Compound, Case, Theory, Remark, Result
"InGaZnO4 (amorphous, low density, 4.75 g/cm³)", "O atom (bonded to 1 In, 1 Ga and 1 Zn; to 2 In, 1 Ga and 1 Zn without the defect; 3.40 Å from the defect) at an O vacancy (charge +2; the missing O was bonded to 3 In; nearest metals In at 2.4 Å, In at 2.6 Å, In at 2.9 Å, Zn at 3.1 Å and In at 4.0 Å)", LAK on r2SCAN geometries, such values missed their lab check; a learned potential made the glass, quadrupole coupling C_Q of ¹⁷O -3.32 MHz
amorphous ternary oxide containing indium and zinc in a mole ratio of 1 to 1, "O atom (bonded to 2 In and 1 Zn at 1.92 to 2.18 Å), no defects, quench #2", r2SCAN with semicore states, such values missed their lab check; a learned potential made the glass, quadrupole coupling C_Q of ¹⁷O 4.45 MHz
amorphous In-Ga oxide (In:Ga = 1:5), "O atom (bonded to 3 Ga; 3.45 Å from the defect) at interstitial H (charge -1; as H on metal; nearest metals Ga at 1.6 Å, Ga at 2.6 Å, Ga at 3.1 Å, Ga at 3.2 Å and Ga at 3.3 Å)", LAK on r2SCAN geometries, such values missed their lab check; a learned potential made the glass; usually not the lowest form at this charge, quadrupole coupling C_Q of ¹⁷O 5.06 MHz
amorphous In-Ga-Zn oxide (In:Ga:Zn = 3:1:1), "O atom (bonded to 2 In and 1 Zn; 3.29 Å from the defect) at an O vacancy holding one H (charge +1; as H on metal; the missing O was bonded to 1 In and 3 Zn; nearest metals Zn at 2.0 Å, Zn at 2.1 Å, Zn at 2.4 Å, In at 2.5 Å and In at 3.0 Å)", HSE06 on r2SCAN geometries, such values missed their lab check; a learned potential made the glass, quadrupole coupling C_Q of ¹⁷O 3.48 MHz
a-In–Ga–Zn–O with cation ratio In:Ga:Zn = 1:4:1, "O atom (bonded to 3 Ga; 3.88 Å from the defect) (the higher in coupling of 2 such) at interstitial H (charge +1; as a hydroxyl; nearest metals In at 2.4 Å, Ga at 2.5 Å, Ga at 2.6 Å, Ga at 2.8 Å and Ga at 3.0 Å)", DFT (r2SCAN), such values missed their lab check; a learned potential made the glass, quadrupole coupling C_Q of ¹⁷O 5.02 MHz; field-gradient asymmetry η 0.32
a-In–Ga–Zn–O with cation ratio In:Ga:Zn = 1:2:1, "O atom (bonded to 1 In and 2 Zn; 2.78 Å from the defect) at an O vacancy holding one H (charge +1; as H on metal; the missing O was bonded to 1 Ga and 3 Zn; nearest metals Zn at 1.7 Å, Zn at 1.9 Å, Zn at 2.1 Å, Ga at 2.7 Å and In at 3.5 Å)", DFT (r2SCAN), such values missed their lab check; a learned potential made the glass, quadrupole coupling C_Q of ¹⁷O 4.79 MHz; field-gradient asymmetry η 0.23
amorphous In-Ga-Zn oxide (In:Ga:Zn = 1:3:6), "O atom (bonded to 1 Ga and 3 Zn at 1.90 to 2.09 Å), defect-free, quenched sample 3", DFT (r2SCAN), such values missed their lab check; a learned potential made the glass, quadrupole coupling C_Q of ¹⁷O 3.14 MHz; field-gradient asymmetry η 0.38
a-In–Ga–Zn–O with cation ratio In:Ga:Zn = 3:1:2, "O atom (bonded to 2 In and 1 Ga; 3.27 Å from the defect) at an O vacancy (charge +2; the missing O was bonded to 3 In and 1 Zn; nearest metals Zn at 1.9 Å, In at 1.9 Å, In at 2.6 Å, In at 2.9 Å and In at 3.0 Å)", LAK on r2SCAN geometries, such values missed their lab check; a learned potential made the glass, quadrupole coupling C_Q of ¹⁷O 3.38 MHz
amorphous In-Ga-Zn oxide (In:Ga:Zn = 2:2:1), "O atom (bonded to 2 In, 1 Ga and 1 Zn; 3.43 Å from the defect) at interstitial H (charge +1; as a hydroxyl; nearest metals Ga at 2.4 Å, In at 2.5 Å, Zn at 2.8 Å, Ga at 2.9 Å and In at 3.4 Å)", HSE06 on r2SCAN geometries, such values missed their lab check; a learned potential made the glass, quadrupole coupling C_Q of ¹⁷O 3.16 MHz
a-In–Ga–Zn–O with cation ratio In:Ga:Zn = 1:3:2, "O atom (neighbours Ga at 1.84 Å (which has 4 O), Ga at 1.86 Å (4 O), Zn at 1.99 Å (4 O); 2.53 Å from the defect) at an O vacancy holding one H (charge -1; as H on metal; the missing O was bonded to 3 Ga and 1 Zn; nearest metals Ga at 2.0 Å, Ga at 2.2 Å, Ga at 2.4 Å, Zn at 2.4 Å and Ga at 3.0 Å)", LAK on r2SCAN geometries, "such values missed their lab check; a learned potential made the glass; it may ionize in a larger cell; metals trap two of the electrons, and in HSE06 such forms are almost never as stable as charge +1; includes a lasting rearrangement of the glass", quadrupole coupling C_Q of ¹⁷O 5.07 MHz; field-gradient asymmetry η 0.40
a-In–Ga–Zn–O with cation ratio In:Ga:Zn = 4:1:1, "O atom (neighbours Ga at 1.86 Å (which has 4 O), Zn at 2.12 Å (4 O), In at 2.16 Å (5 O), Zn at 2.18 Å (4 O); 2.54 Å from the defect) at an O vacancy (charge +2; the missing O was bonded to 1 In, 1 Ga and 2 Zn; nearest metals In at 2.3 Å, Zn at 2.4 Å, Zn at 2.5 Å, Ga at 3.1 Å and Zn at 3.2 Å)", DFT (r2SCAN), "such values missed their lab check; a learned potential made the glass; includes a lasting rearrangement of the glass; the sign means little, as η is near 1", quadrupole coupling C_Q of ¹⁷O 2.75 MHz; field-gradient asymmetry η 0.97
amorphous ternary oxide containing gallium and zinc in a mole ratio of 1 to 1, "O atom (bonded to 2 Ga and 1 Zn; 2.53 Å from the defect) at an O vacancy holding two H (charge 0; as two H on metals; the missing O was bonded to 2 Ga and 2 Zn; nearest metals Ga at 1.9 Å, Zn at 2.3 Å, Zn at 2.7 Å, Zn at 3.0 Å and Ga at 3.0 Å)", DFT (r2SCAN), such values missed their lab check; a learned potential made the glass, quadrupole coupling C_Q of ¹⁷O 4.61 MHz; field-gradient asymmetry η 0.66
amorphous ternary oxide containing indium and zinc in a mole ratio of 1 to 5, "O atom (bonded to 3 In and 1 Zn; to 3 In and 2 Zn without the defect; 2.49 Å from the defect) at interstitial H (charge -1; as H on metal; nearest metals Zn at 1.7 Å, Zn at 1.9 Å, In at 2.5 Å, Zn at 2.6 Å and Zn at 2.7 Å)", LAK on r2SCAN geometries, such values missed their lab check; a learned potential made the glass; usually not the lowest form at this charge, quadrupole coupling C_Q of ¹⁷O -1.78 MHz
amorphous In-Ga-Zn oxide (In:Ga:Zn = 2:1:2), "O atom (bonded to 2 In and 2 Zn; 2.77 Å from the defect) at interstitial H (charge -1; as a hydroxyl; nearest metals Zn at 2.4 Å, Zn at 2.4 Å, Zn at 2.6 Å, In at 2.9 Å and In at 3.0 Å)", HSE06 on r2SCAN geometries, "such values missed their lab check; a learned potential made the glass; it may ionize in a larger cell; metals trap two of the electrons, and in HSE06 such forms are almost never as stable as charge +1; includes a lasting rearrangement of the glass", quadrupole coupling C_Q of ¹⁷O 2.53 MHz
a-In–Ga–Zn–O with cation ratio In:Ga:Zn = 1:1:4, "O atom (bonded to 1 In and 3 Zn; 2.79 Å from the defect) at an O vacancy holding one H (charge -1; as H on metal; the missing O was bonded to 1 In, 1 Ga and 1 Zn; nearest metals Ga at 2.0 Å, In at 2.1 Å, Zn at 2.4 Å, In at 3.2 Å and Zn at 3.5 Å)", HSE06 on r2SCAN geometries, "such values missed their lab check; a learned potential made the glass; it may ionize in a larger cell; metals trap two of the electrons, and in HSE06 such forms are almost never as stable as charge +1", quadrupole coupling C_Q of ¹⁷O -0.97 MHz
a-In–Ga–Zn–O with cation ratio In:Ga:Zn = 4:2:3, "O atom (bonded to 1 In and 2 Zn; 2.69 Å from the defect) at an O vacancy (charge +2; the missing O was bonded to 2 In and 2 Zn; nearest metals In at 2.2 Å, Zn at 2.3 Å, Zn at 2.4 Å, In at 2.5 Å and In at 3.4 Å)", DFT (r2SCAN), such values missed their lab check; a learned potential made the glass, quadrupole coupling C_Q of ¹⁷O 3.54 MHz; field-gradient asymmetry η 0.68
amorphous ternary oxide containing indium and zinc in a mole ratio of 5 to 1, "O atom (bonded to 1 In and 2 Zn; 2.82 Å from the defect) at interstitial H (charge -1; as H on metal; nearest metals In at 1.9 Å, In at 2.3 Å, Zn at 2.6 Å, Zn at 2.9 Å and In at 3.2 Å)", DFT (r2SCAN), such values missed their lab check; a learned potential made the glass; usually not the lowest form at this charge, quadrupole coupling C_Q of ¹⁷O 3.40 MHz; field-gradient asymmetry η 0.84
amorphous ternary oxide containing gallium and zinc in a mole ratio of 5 to 1, "O atom (bonded to 3 Ga; 3.73 Å from the defect) at interstitial H (charge -1; as a hydroxyl; nearest metals Zn at 2.4 Å, Ga at 2.4 Å, Ga at 2.9 Å, Ga at 3.1 Å and Ga at 3.6 Å)", LAK on r2SCAN geometries, "such values missed their lab check; a learned potential made the glass; metals trap two of the electrons, and in HSE06 such forms are almost never as stable as charge +1; includes a lasting rearrangement of the glass", quadrupole coupling C_Q of ¹⁷O 5.26 MHz
a-In–Ga–Zn–O with cation ratio In:Ga:Zn = 10:1:1, "O atom (bonded to 3 In and 1 Zn; 3.27 Å from the defect) at an O vacancy holding one H (charge +1; as H on metal; the missing O was bonded to 3 In; nearest metals In at 2.1 Å, In at 2.3 Å, In at 2.4 Å, In at 2.9 Å and Zn at 3.2 Å)", HSE06 on r2SCAN geometries, such values missed their lab check; a learned potential made the glass, quadrupole coupling C_Q of ¹⁷O -3.03 MHz
amorphous In2O3, "O atom (bonded to 4 In; 3.78 Å from the defect) at an O vacancy holding one H (charge -1; as H on metal; the missing O was bonded to 3 In; nearest metals In at 2.1 Å, In at 2.4 Å, In at 2.5 Å, In at 3.2 Å and In at 3.6 Å)", HSE06 on r2SCAN geometries, "such values missed their lab check; a learned potential made the glass; it may ionize in a larger cell; metals trap two of the electrons, and in HSE06 such forms are almost never as stable as charge +1; includes a lasting rearrangement of the glass", quadrupole coupling C_Q of ¹⁷O -1.52 MHz
a-In–Ga–Zn–O with cation ratio In:Ga:Zn = 5:1:3, "O atom (bonded to 3 In and 1 Zn; 3.47 Å from the defect) at interstitial H (charge -1; as H on metal; nearest metals In at 2.0 Å, In at 2.1 Å, In at 2.3 Å, Zn at 2.8 Å and Ga at 3.4 Å)", DFT (r2SCAN), such values missed their lab check; a learned potential made the glass; usually not the lowest form at this charge, quadrupole coupling C_Q of ¹⁷O 2.14 MHz; field-gradient asymmetry η 0.77
amorphous In-Zn oxide (In:Zn = 1:3), "O atom (bonded to 4 Zn; 3.13 Å from the defect) at interstitial H (charge -1; as H on metal; nearest metals Zn at 1.7 Å, Zn at 1.7 Å, Zn at 2.6 Å, In at 3.0 Å and Zn at 3.1 Å)", HSE06 on r2SCAN geometries, "such values missed their lab check; a learned potential made the glass; usually not the lowest form at this charge; includes a lasting rearrangement of the glass; the sign means little, as η is near 1", quadrupole coupling C_Q of ¹⁷O 2.70 MHz
amorphous In-Ga oxide (In:Ga = 2:1), "O atom (bonded to 4 In; 3.06 Å from the defect) at interstitial H (charge -1; as a hydroxyl; nearest metals In at 2.4 Å, In at 2.6 Å, In at 2.7 Å, In at 2.8 Å and Ga at 3.1 Å)", HSE06 on r2SCAN geometries, "such values missed their lab check; a learned potential made the glass; metals trap two of the electrons, and in HSE06 such forms are almost never as stable as charge +1", quadrupole coupling C_Q of ¹⁷O -2.69 MHz
amorphous Ga-Zn oxide (Ga:Zn = 1:2), "O atom (bonded to 1 Ga and 3 Zn; 3.21 Å from the defect) at interstitial H (charge -1; as a hydroxyl; nearest metals Ga at 2.3 Å, Zn at 2.4 Å, Ga at 2.7 Å, Ga at 2.8 Å and Zn at 2.9 Å)", HSE06 on r2SCAN geometries, "such values missed their lab check; a learned potential made the glass; metals trap two of the electrons, and in HSE06 such forms are almost never as stable as charge +1", quadrupole coupling C_Q of ¹⁷O 3.01 MHz
a-In–Ga–Zn–O with cation ratio In:Ga:Zn = 2:1:3, "O atom (bonded to 2 In, 1 Ga and 1 Zn at 1.91 to 2.38 Å), no defects, quench #1", HSE06 on r2SCAN geometries, such values missed their lab check; a learned potential made the glass, quadrupole coupling C_Q of ¹⁷O 3.75 MHz
a-In–Ga–Zn–O with cation ratio In:Ga:Zn = 3:2:1, "O atom (bonded to 1 In and 2 Ga; 3.62 Å from the defect) at an O vacancy holding two H (charge +2; as one H on metal and a hydroxyl; the missing O was bonded to 2 In and 1 Zn; nearest metals In at 1.9 Å, Zn at 2.3 Å, In at 2.6 Å, Ga at 2.9 Å and Ga at 3.3 Å)", HSE06 on r2SCAN geometries, such values missed their lab check; a learned potential made the glass, quadrupole coupling C_Q of ¹⁷O 5.74 MHz
amorphous ternary oxide containing indium and gallium in a mole ratio of 1 to 2, "O atom (bonded to 1 In and 2 Ga at 1.83 to 2.17 Å), no defects, quench #2", DFT (r2SCAN), such values missed their lab check; a learned potential made the glass, quadrupole coupling C_Q of ¹⁷O 4.93 MHz; field-gradient asymmetry η 0.59
amorphous In-Ga-Zn oxide (In:Ga:Zn = 2:1:1), "O atom (bonded to 2 In and 2 Zn; 3.53 Å from the defect) at an O vacancy (charge +2; the missing O was bonded to 2 In and 2 Zn; nearest metals Zn at 2.2 Å, Zn at 2.4 Å, In at 2.5 Å, In at 2.7 Å and Ga at 2.9 Å)", LAK on r2SCAN geometries, such values missed their lab check; a learned potential made the glass; includes a lasting rearrangement of the glass, quadrupole coupling C_Q of ¹⁷O -2.20 MHz